hexagonal gallium(II) sulfide | hybrid DFT (HSE06) | calculated minimum direct band gap 2.71 eV | calculated band gap with SOC 2.40 eV [experiment: smallest direct gap 3.05 eV (hexagonal), band gap 2.5 eV]